Calculated properties

At the GGA-PBE level, diamond cubic elemental tin shows a density of states within about 0.4 eV of the Fermi level of 0.106 states/eV per atom, a shear modulus (Hill average) of 20.54 GPa, a Young's modulus (Hill average) of 51.74 GPa, an elastic constant C11 of 55.14 GPa, an elastic constant C12 of 26.24 GPa and an elastic constant C44 of 25.99 GPa. Measurements on Sn (Fd-3m) find a C11 of 69 GPa (cubic, single crystal), a C12 of 29.3 GPa (gray tin, 300 K) and a C44 of 36.2 GPa (semiconducting form). Measurements on Sn (I41/amd) find a Young's modulus of 49.9 GPa (cast). Measurements on Sn (tetragonal, I41/amd) find a shear modulus of 18.4 GPa. At the GGA-PBE level, a neutral indium-on-arsenic antisite (site 2 of 7) in In2Ga5As7 [P1] (supercell size: 28 atoms) shows a calculated gap between filled and empty levels of 0.000 eV. According to RPBE, ScTaO4 (scandium orthotantalate) [I41md] (remark: doubtful: it includes the strain energy of another functional's geometry) has a formation energy of -3.0 eV per atom. At the GGA-PBE level, Cs2ScInF6 (110) [Fm-3m] (film 10.0 angstroms in thickness) shows a mean distance to the nearest neighbour of 2.287 Å, a distance between the film's outermost nuclei of 9.094 Å and a shortest distance between two atoms of 1.979 Å. At the LDA level, ScAl2InO6 [Cm] (remark: doubtful) shows a hole mass (harmonic mean over directions) of 1.715 m_e. At the GGA-PBE level, a thin film exposing the (110) face of MgAg2La (about 10 Å thick, orientation given in the ordered crystal's axes, with lead in place of the outermost lanthanum) shows a work function of 3.7 eV. According to GGA-PBEsol, a tin dopant on a gallium site in Ga4AsN3 [P-43m] (1/16 substitution) has a substitution energy of 0.8 eV. At the PBE+D3(BJ) level, an antimony dopant on a tellurium site in Ti3Se4Te2 [P-3m1] (1/8 substitution) shows a lattice constant a of 3.525 Å, a lattice constant c of 18.24 Å, a mean distance from the doped site to its 3 nearest neighbours of 2.808 Å and a change in volume per atom of -0.722 %. According to r²SCAN+D3(BJ), Sn substituting for Ga in InGaSeTe [P-6m2] (under -0.5% of biaxial strain in the (0001) plane (on the ordered crystal's own axes), 1 in 8) (remark: doubtful: the moment doesn't fit the electron count, so bands are partly filled on this k-mesh) has a net spin moment of the cell of 0.667 μB and a largest spin moment on one atom of 0.112 μB. According to PBE+D3(BJ), a neutral rhenium-on-molybdenum antisite (site 1 of 2) in WMo2ReS8 [Pmm2] (supercell size: 24 atoms) has a mean outward shift of the defect site's first shell of neighbours of -0.008 Å and a largest shift of a host atom of 0.084 Å. According to GGA-PBEsol, zinc-blende tantalum(IV) carbide (110) (film 8.4 angstroms in thickness) has a density of states within about 0.2 eV of the Fermi level of 0.344 states/eV per atom. At the GGA-PBEsol level, a neutral vacant magnesium site (site 6 of 7) in CaMg14Mn [Amm2] (supercell size: 32 atoms) shows a density of states within about 0.4 eV of the Fermi level of 0.521 states/eV per atom, a spin polarisation near the Fermi level of -17.78 %, a net spin moment of the cell of 7.416 μB and a largest spin moment on one atom of 3.719 μB. According to AM05, Y4Bi3Sb [Pm-3m] (remark: doubtful: it includes the strain energy of another functional's geometry) has an energy of mixing from YBi and YSb in the Fm-3m structure of 3.681 meV/atom. According to rev-vdW-DF2, 2H-tungsten(IV) telluride has a volume of 26 Å³ per atom. At the GGA-PBE level, a nanosheet of Hf2Sn2TeS3Se4 shows an energy of mixing from HfSnS2Se2 and HfSnTe2Se2 as such sheets of -3.341 meV/atom. According to PET-MAD-S 1.6 (machine-learned potential), the neutral carbon self-interstitial in Nb3CN2 [Amm2] (30-site supercell, all Δμ = 0 relative to the elemental phases) has a formation energy of 3.9 eV. At the GGA-PBE level, TiMoNH (11-20) [R3m] (film 4.4 angstroms in thickness) shows a distance between the film's outermost nuclei of 2.962 Å and a shortest distance between two atoms of 1.894 Å. According to HSEsol, CdHgSSe (11-20) [R3m] (film 4.2 angstroms in thickness) has an electron affinity of 3.8 eV. At the SevenNet-l3i5 (machine-learned potential) level, SiGeN2O [P21] shows an energy of mixing from Si2N2O and Ge2N2O in the Cmc21 structure of 10.44 meV/atom. According to r²SCAN, a zinc dopant on an indium site (site 3 of 3) in In3GaAl2N6 [P3m1] (1/9 substitution) (remark: doubtful) has a net spin moment of the cell of 0.200 μB and a largest spin moment on one atom of 0.042 μB. According to LDA, ZrPtGe2 (100) [Pmn21] (film 6.1 angstroms in thickness) has a density of states within about 0.2 eV of the Fermi level of 0.476 states/eV per atom. At the PBE0 level, Sn2GeSiO8 [Cmm2] shows a calculated widest gap near the Fermi level of 3.698 eV and a calculated gap between filled and empty levels of 3.698 eV. According to rev-vdW-DF2, InGaBN3 [P63/m] has a volume of 14 Å³ per atom. According to PW91, a (110) slab of W (wolfram) (film 6.7 angstroms in thickness) (remark: doubtful: it includes the strain energy of another functional's geometry) has a surface energy of 3.3 J/m². Experimentally, W (Im-3m) has a mean surface energy of 2.9 J/m² (crystal-vapor). At the GGA-PBEsol level, zinc-blende SiSn shows a longitudinal speed of sound in a polycrystal of 4.993 km/s, a transverse speed of sound in a polycrystal of 2.913 km/s and an elastic Debye temperature of 320.9 K. At the WC level, NbMo (100) [P2/m] (film 9.3 angstroms in thickness) shows a calculated band gap of 0.0 eV. According to PBE+D4, the (100) surface of HInO2 [Pmn21] (16.7 Å film) has an ionization energy of 6.4 eV. According to GGA-PBE, C substituting for N (site 3 of 5) in Ga4Al4N5P3 [Pm] (20% C) has a lattice constant a of 4.957 Å, a lattice constant b of 3.314 Å, a lattice constant c of 14.07 Å, a mean distance from the doped site to its 4 nearest neighbours of 2.022 Å and a change in volume per atom of 0.552 %. At the GGA-PBEsol level, a thin film exposing the (10-10) face of WMoGe2 (~8 Å thick) shows a work function of 4.5 eV. At the SevenNet-0 (machine-learned potential) level, B2 MnRh (110) (film 8.5 angstroms in thickness) shows a surface energy of 1.5 J/m². According to GGA-PBE, a lead dopant on a gallium site (site 1 of 2) in InGa4AlP6 [R3] (1/8 substitution) (remark: doubtful) has a net spin moment of the cell of 0.228 μB and a largest spin moment on one atom of 0.055 μB. At the GGA-PBEsol level, NbTi3O8 [C2/m] shows a volume of 11 Å³ per atom.